compound  symmetry  system  functional  remark  result
HgP2  R3m  electrons  r2SCAN + SOC  The undoped crystal's own electrons and holes change the coefficient by 10 μV/K or more up to 10¹⁸ per cm³ at 600 K and up to 10¹⁹ at 900 K, and the second set's often at heavier doping and lower temperature too. Those values hang on the gap, and on giving electrons and holes the same relaxation time. r2SCAN usually makes a gap too narrow. HSE06 gives these bands a gap of 0.66 eV  Seebeck coefficient at 600 K (doping 1e+18 per cm³) -526 μV/K; Seebeck coefficient at 600 K (doping 1e+19 per cm³) -402 μV/K; Seebeck coefficient at 600 K (doping 1e+20 per cm³) -220 μV/K; Seebeck coefficient at 600 K (doping 1e+21 per cm³) -78 μV/K
AgAlSnTe<sub>4</sub>  No. 82  holes  r2SCAN + SOC  The undoped crystal's own electrons and holes change the coefficient by 10 μV/K or more up to 10¹⁹ per cm³ at 900 K, and the second set's often at heavier doping and lower temperature too. Those values hang on the gap, and on giving electrons and holes the same relaxation time. r2SCAN usually makes a gap too narrow. HSE06 gives these bands a gap of 0.96 eV  Seebeck coefficient at 600 K (doping 1e+18 per cm³) 493 μV/K; Seebeck coefficient at 600 K (doping 1e+19 per cm³) 316 μV/K; Seebeck coefficient at 600 K (doping 1e+20 per cm³) 181 μV/K; Seebeck coefficient at 600 K (doping 1e+21 per cm³) 93 μV/K
LiBrO<sub>4</sub>·3H<sub>2</sub>O  No. 186  holes  HSE06 + SOC  -  Seebeck coefficient at 600 K (doping 1e+18 per cm³) 804 μV/K; Seebeck coefficient at 600 K (doping 1e+19 per cm³) 606 μV/K; Seebeck coefficient at 600 K (doping 1e+20 per cm³) 408 μV/K; Seebeck coefficient at 600 K (doping 1e+21 per cm³) 215 μV/K
BaSbO(BO<sub>3</sub>)  No. 62  electrons as charge carriers  r2SCAN + SOC  -  Seebeck coefficient at 600 K (doping 1e+18 per cm³) -652 μV/K; Seebeck coefficient at 600 K (doping 1e+19 per cm³) -455 μV/K; Seebeck coefficient at 600 K (doping 1e+20 per cm³) -264 μV/K; Seebeck coefficient at 600 K (doping 1e+21 per cm³) -117 μV/K
Cd<sub>3</sub>SiO<sub>5</sub>  No. 129  electrons as charge carriers  r2SCAN + SOC  -  Seebeck coefficient at 600 K (doping 1e+18 per cm³) -421 μV/K; Seebeck coefficient at 600 K (doping 1e+19 per cm³) -229 μV/K; Seebeck coefficient at 600 K (doping 1e+20 per cm³) -79 μV/K
K<sub>3</sub>VO<sub>2</sub>(SO<sub>4</sub>)<sub>2</sub>  No. 4  electrons as charge carriers  r2SCAN + SOC  The electrons are so heavy that they may hop rather than move in bands, which the calculation assumes  Seebeck coefficient at 600 K (doping 1e+18 per cm³) -862 μV/K; Seebeck coefficient at 600 K (doping 1e+19 per cm³) -664 μV/K; Seebeck coefficient at 600 K (doping 1e+20 per cm³) -465 μV/K; Seebeck coefficient at 600 K (doping 1e+21 per cm³) -268 μV/K
2H-SnS<sub>2</sub>  No. 164  holes  HSE06 + SOC  -  Seebeck coefficient at 600 K (doping 1e+18 per cm³) 811 μV/K; Seebeck coefficient at 600 K (doping 1e+19 per cm³) 613 μV/K; Seebeck coefficient at 600 K (doping 1e+20 per cm³) 415 μV/K; Seebeck coefficient at 600 K (doping 1e+21 per cm³) 225 μV/K
Cd(CH4N2S)2(SCN)2·2H2O  P-1  electrons  HSE06 + SOC  -  Seebeck coefficient at 600 K (doping 1e+18 per cm³) -718 μV/K; Seebeck coefficient at 600 K (doping 1e+19 per cm³) -520 μV/K; Seebeck coefficient at 600 K (doping 1e+20 per cm³) -321 μV/K; Seebeck coefficient at 600 K (doping 1e+21 per cm³) -119 μV/K
SnTa<sub>3</sub>S<sub>6</sub>  No. 193  electrons as charge carriers  HSE06 + SOC  -  Seebeck coefficient at 600 K (doping 1e+18 per cm³) 19 μV/K; Seebeck coefficient at 600 K (doping 1e+19 per cm³) 19 μV/K; Seebeck coefficient at 600 K (doping 1e+20 per cm³) 20 μV/K; Seebeck coefficient at 600 K (doping 1e+21 per cm³) 25 μV/K
weberite-type La3TaO7  Cmcm  electrons  r2SCAN + SOC  -  Seebeck coefficient at 600 K (doping 1e+18 per cm³) -705 μV/K; Seebeck coefficient at 600 K (doping 1e+19 per cm³) -506 μV/K; Seebeck coefficient at 600 K (doping 1e+20 per cm³) -309 μV/K; Seebeck coefficient at 600 K (doping 1e+21 per cm³) -116 μV/K
NbSbO4  Pnna  holes  HSE06 + SOC  -  Seebeck coefficient at 600 K (doping 1e+18 per cm³) 730 μV/K; Seebeck coefficient at 600 K (doping 1e+19 per cm³) 532 μV/K; Seebeck coefficient at 600 K (doping 1e+20 per cm³) 333 μV/K; Seebeck coefficient at 600 K (doping 1e+21 per cm³) 139 μV/K
Y3AlO6  Cmc21  electrons  HSE06 + SOC  -  Seebeck coefficient at 600 K (doping 1e+18 per cm³) -556 μV/K; Seebeck coefficient at 600 K (doping 1e+19 per cm³) -362 μV/K; Seebeck coefficient at 600 K (doping 1e+20 per cm³) -197 μV/K; Seebeck coefficient at 600 K (doping 1e+21 per cm³) -107 μV/K
LiLaO<sub>2</sub>  No. 14  holes  r2SCAN + SOC  -  Seebeck coefficient at 600 K (doping 1e+18 per cm³) 744 μV/K; Seebeck coefficient at 600 K (doping 1e+19 per cm³) 546 μV/K; Seebeck coefficient at 600 K (doping 1e+20 per cm³) 350 μV/K; Seebeck coefficient at 600 K (doping 1e+21 per cm³) 168 μV/K
ScTaO<sub>4</sub>  No. 30  electrons as charge carriers  HSE06 + SOC  -  Seebeck coefficient at 600 K (doping 1e+18 per cm³) -678 μV/K; Seebeck coefficient at 600 K (doping 1e+19 per cm³) -480 μV/K; Seebeck coefficient at 600 K (doping 1e+20 per cm³) -287 μV/K; Seebeck coefficient at 600 K (doping 1e+21 per cm³) -131 μV/K
MgZn<sub>3</sub>S<sub>4</sub>  No. 6  electrons as charge carriers  HSE06 + SOC  -  Seebeck coefficient at 600 K (doping 1e+18 per cm³) -388 μV/K; Seebeck coefficient at 600 K (doping 1e+19 per cm³) -199 μV/K; Seebeck coefficient at 600 K (doping 1e+20 per cm³) -64 μV/K
Ag<sub>2</sub>PO<sub>3</sub>F  No. 15  holes  HSE06 + SOC  The holes are so heavy that they may hop rather than move in bands, which the calculation assumes  Seebeck coefficient at 600 K (doping 1e+18 per cm³) 788 μV/K; Seebeck coefficient at 600 K (doping 1e+19 per cm³) 590 μV/K; Seebeck coefficient at 600 K (doping 1e+20 per cm³) 391 μV/K; Seebeck coefficient at 600 K (doping 1e+21 per cm³) 188 μV/K